Computed values

When wurtzite AlN co-doped with Mg (25% of cation sites) and Ta (12.5% of cation sites) ((0001) growth plane, +2% biaxial strain, one quasi-random Al30Mg12Ta6N48 simulation cell, free of domain walls) is calculated with r²SCAN+rVV10, the clamped-ion e33 is -0.33 C/m², the internal-strain part of the piezoelectric stress constant e33 is 3.13 C/m² and the clamped-ion elastic constant C33 is 370 GPa.